Computed values

crystal & case & theory & remark & harmonic wavenumber [cm-1] \\
\hline
hydroxylated (101) face of α-cristobalite SiO$_2$ with 4.9 OH nm⁻² present as single silanols & band of the torsion of OH bonded to Si (mixed with the Hf-C stretch of CH3 bonded to Hf; one mode per cell) at the reacting site after the step O-H* + Hf(MeCp)2Me(OMe) → O-Hf(MeCp)2Me* + MeOH, cell area 1.6 nm² & r2SCAN+rVV10 & such values missed their lab check in r2SCAN+rVV10; the product may have lower forms & 492 \\